Computed values

Calculations on the barium molybdenum oxide Ba3MoO6 (C2/m, monoclinic) (+2% (010) biaxial strain, out-of-plane dimension fixed) with PBEsol yield a calculated energy band gap of 1.9 eV.
With PBEsol, we obtain for CdHg2Se2Te (Imm2) a calculated energy band gap of 0.0 eV.
As measured, YCuO2 (phase not stated) has an optical gap of 3.5 eV. With M06-SX, we obtain for 2H-YCuO2 (P6_3/mmc, hexagonal) a calculated energy band gap of 4.3 eV.
Calculations on TaFeIrZn intermetallic (F-43m, cubic) with sX-LDA (remark: doubtful) yield a calculated energy band gap of 0.9 eV.